Simulation summary

TiSSe, sheet
functional: DFT-PBEsol
computed band gap: 0.33 eV

tetragonal ordered SrZr<sub>0.5</sub>Ti<sub>0.5</sub>O<sub>3</sub> (I4/m), +1.5% biaxial strain in the (100) plane, other dimensions held
functional: DFT-PBEsol
computed band gap: 2.55 eV

chalcopyrite cadmium silicon phosphide
functional: HSE06@PBE
computed band gap: 2.00 eV
experimental value: band gap 2.1 eV (chalcopyrite, 77 K, pseudodirect)

Cd4TeSe3 (P-43m)
functional: PBEsol+D3
computed band gap: 0.61 eV